rhombohedral Rh3S8 (rhodium sulfide) (R-3), Br at the S position (4-fold site), 1-in-24 replacement by MS-B86bl -> DOS near E_F (about ±0.4 eV) 0.241 states/eV per atom